formula, case, functional, remark, "EB(Zr 3d5/2) (adsorbate-free surface E_vac = 0, calibrated to one experimental line) [eV]"
clean m-ZrO₂(1̄11), "surface Zr atom (bonded to 7 O, and to F of the adsorbate; 1.4 Å below the adsorbate-free surface's top heavy atom) beside reacted CF2 (split into CF (on O and Zr) and F (on Zr)), 0.75 nm⁻² coverage", r2SCAN ΔSCF on r2SCAN+rVV10 geometries, "its lab check passed, but had no case like this; its calibration, in a metal, may not carry over; other products may be lower; less sure for a transition metal in a compound", 186.51